Computed values

With PBEsol, we obtain for perovskite PbTiO3 ((001) film at -3% biaxial strain, space group P4mm, pseudocubic axes a ≤ b, single domain at 0 K and fixed strain) (remark: the same calculation in r2SCAN+rVV10 missed its lab check; functionals give different forms of the perovskite cell; the cell is polar, so this may be a frozen ferroelectric's response) a large-signal εr (E ⊥ film plane, ±1 MV/cm) of 23.4, a field-induced polarization perpendicular to the film at 1 MV/cm, for the stiffer field polarity of 1.96 μC cm⁻² and an out-of-plane Wst at 1 MV/cm (stiffer field polarity) of 0.96 J/cm³.
Calculations on Ba-substituted perovskite SrTiO3 (4 Ba on Sr sites per 8 formula units) (one quasi-random cell, (001) film at -3% biaxial strain, space group P42mc, pseudocubic axes a ≤ b, single domain at 0 K and fixed strain) with r2SCAN+rVV10 with PBEsol's Born charges and ε∞ (remark: this method missed its lab check; for one orientation of the dopants; the cell is polar, so this may be a frozen ferroelectric's response; omits the quantum motion that keeps real SrTiO3 non-polar) yield a large-signal εr (E ⊥ film plane, ±1 MV/cm) of 22.5, a field-induced polarization perpendicular to the film at 1 MV/cm, for the stiffer field polarity of 1.86 μC cm⁻² and an out-of-plane Wst at 1 MV/cm (stiffer field polarity) of 0.93 J/cm³.
With r2SCAN+rVV10 with PBEsol's Born charges and ε∞, we obtain for RP-structured Sr2TiO4 (monodomain I4/mmm phase under (001) epitaxial strain of -2%, referred to ideal Ruddlesden-Popper axes a ≤ b, fixed-strain response at 0 K) (remark: this method missed its lab check) a large-signal εr (E ⊥ film plane, ±1 MV/cm) of 21.8, an out-of-plane induced polarization at 1 MV/cm of 1.85 μC cm⁻² and a volumetric energy storage density (ESD) at 1 MV/cm applied across the film thickness of 0.92 J/cm³.
With PBEsol, we obtain for Ti-site co-substituted CaTiO3 perovskite (1 Sc + 1 Ta, 8-f.u. cell) (stress-free P1 cell, most stable ordering found, pseudocubic frame with a ≤ b ≤ c, single-domain state at 0 K, strain held fixed) (remark: the same calculation in r2SCAN+rVV10 missed its lab check; seems to include a switch that may be irreversible; the cell is polar, so this may be a frozen ferroelectric's response; r2SCAN+rVV10 overestimates undoped CaTiO3's permittivity) a b-axis large-signal dielectric constant κ for a ±1 MV/cm field swing of 153, a b-axis induced polarization at E = 1 MV/cm (stiffer bias polarity) of 12.58 μC cm⁻², a stored energy density U under an electric field of 1 MV/cm in the less polarizable sense along b of 4.67 J/cm³, an induced dipole moment per unit volume at 1 MV/cm along the dielectrically softer sense of b of 14.29 μC cm⁻² and a stored energy density at 1 MV/cm along the b axis for the softer field polarity of 1.77 J/cm³.